[DFT-r2SCAN] BeH4Mg (Cmcm, #63): average H2 desorption energy for complete release = 0.54 eV per molecule, maximum mass loss as H2 = 10.80 %
[DFT-r2SCAN] H6Na2Ni (Fm-3m, #225): average H2 desorption energy for complete release = 0.74 eV per molecule, maximum mass loss as H2 = 5.46 %
[DFT-r2SCAN] H6SiSr (C2/c, #15): average H2 desorption energy for complete release = 0.38 eV per molecule, maximum mass loss as H2 = 4.97 %
[DFT-r2SCAN] H4K2Pd (I4/mmm, #139): average H2 desorption energy for complete release = 1.21 eV per molecule, maximum mass loss as H2 = 2.14 %
[DFT-r2SCAN] orthorhombic lithium tetrahydridoborate: average H2 desorption energy for complete release = 0.88 eV per molecule, maximum mass loss as H2 = 18.51 %
[DFT-r2SCAN] CoH4Na (Imma, #74) (remark: the crystal is unstable): average H2 desorption energy for complete release = 0.11 eV per molecule
[DFT-r2SCAN] H3NiTi (Cmcm, #63): average H2 desorption energy for complete release = 0.64 eV per molecule, maximum mass loss as H2 = 2.76 %
[r²SCANh] B6H24LaSc (P-31c, #163): average H2 desorption energy for complete release = 0.35 eV per molecule, maximum mass loss as H2 = 8.86 %
[DFT-r2SCAN] LiAl2H7 (C2/c): average H2 desorption energy for complete release = 0.36 eV per molecule, maximum mass loss as H2 = 10.38 %
[DFT-r2SCAN] CaPtH6 (P63mc): average H2 desorption energy for complete release = 0.61 eV per molecule, maximum mass loss as H2 = 2.51 %
[r²SCANh] NdSc(BH4)6 (Fm-3): average H2 desorption energy for complete release = 0.33 eV per molecule, maximum mass loss as H2 = 8.69 %
[DFT-r2SCAN] CrH4V (P4/mmm, #123): average H2 desorption energy for complete release = 0.48 eV per molecule, maximum mass loss as H2 = 3.77 %